First-principles data

Pd$_4$CuSb (space group C2/m, #12)
functional: r²SCAN
interband ε$_2$ averaged over 800–2500 nm: 38

RuRhIn2 (space group P4/mmm)
functional: r²SCAN
interband ε$_2$ averaged over 800–2500 nm: 19

Rh$_2$NbSn (space group I4/mmm, #139)
functional: r²SCAN
interband ε$_2$ averaged over 800–2500 nm: 28

Nb2NiZn (space group P4/mmm)
functional: r²SCAN
interband ε$_2$ averaged over 800–2500 nm: 37

BaPtBiSb (space group Cmcm, #63)
functional: r2SCAN+rVV10
interband ε$_2$ averaged over 800–2500 nm: 24

Zr$_4$Ru$_5$Sn (space group P4/mmm, #123)
functional: r²SCAN
interband ε$_2$ averaged over 800–2500 nm: 33

Y6InAs2Te3 (space group C2/m)
functional: r2SCAN+rVV10
interband ε$_2$ averaged over 800–2500 nm: 14

La$_2$Pd$_4$InAs$_3$ (space group P-4m2, #115)
functional: r²SCAN
interband ε$_2$ averaged over 800–2500 nm: 30

Ag2AuAl (space group C2/m)
functional: r²SCAN
interband ε$_2$ averaged over 800–2500 nm: 25

HoZrSb (space group I4/mmm, #139)
functional: r2SCAN+rVV10
interband ε$_2$ averaged over 800–2500 nm: 25

VMnFe$_4$Si$_2$ (space group R-3m, #166)
functional: r²SCAN
interband ε$_2$ averaged over 800–2500 nm: 19

Y$_2$Pt$_3$Si$_2$ (space group Pbam, #55)
functional: r²SCAN
interband ε$_2$ averaged over 800–2500 nm: 13

Zr$_5$NbC$_6$ (space group C2/m, #12)
functional: r²SCAN
interband ε$_2$ averaged over 800–2500 nm: 10

Y$_3$IrPdAl$_2$Sn$_2$ (space group Amm2, #38)
functional: r²SCAN
interband ε$_2$ averaged over 800–2500 nm: 25

NbMnNiPt (space group Pmmm, #47)
functional: r²SCAN
interband ε$_2$ averaged over 800–2500 nm: 36

CrCo2ZnC (space group P4/mmm)
functional: r²SCAN
interband ε$_2$ averaged over 800–2500 nm: 21

SrAuSn$_2$ (space group Cmcm, #63)
functional: r²SCAN
interband ε$_2$ averaged over 800–2500 nm: 21

NbNi$_4$In (space group Cmcm, #63)
functional: r²SCAN
interband ε$_2$ averaged over 800–2500 nm: 41

TiTa$_2$Si (space group Cmcm, #63)
functional: r²SCAN
interband ε$_2$ averaged over 800–2500 nm: 40

Ti2NiZn (space group P4/mmm)
functional: r²SCAN
interband ε$_2$ averaged over 800–2500 nm: 35

TiCoIrPt (space group Pmmm, #47)
functional: r²SCAN
interband ε$_2$ averaged over 800–2500 nm: 34

YZr2RhPt2Zn3 (space group Amm2)
functional: r²SCAN
interband ε$_2$ averaged over 800–2500 nm: 38

NiRu$_2$Ir$_3$ (space group P2$_1$/m, #11)
functional: r²SCAN
interband ε$_2$ averaged over 800–2500 nm: 123

ScCu5Zn2 (space group P4/mmm)
functional: r²SCAN
interband ε$_2$ averaged over 800–2500 nm: 31